First-principles data

orthorhombic CoPd in Pnma by r2SCAN → calculated density 10.47 g/cm^3, average nearest-neighbor distance ⟨dNN⟩ 2.566 Å, a 4.565 Å, unit-cell parameter b 4.282 Å, lattice constant c 5.365 Å, average Pd-site bond length (12 nearest neighbors) 2.652 Å
Sc4O in Cmce, +3.6% shear strain between [001] and [010] by MACE-MPA-0 (machine-learned potential) → strain-induced change in total energy 3.482 meV per atom, shearing stress (τ) 1.593 GPa
SrVI4 in P2/m by rev-vdW-DF2 → magnetization M 0.50 μB per atom
orthorhombic CN₆O in Pnma, +1.5% (001) biaxial strain by LDA → calculated min. direct gap 3.493 eV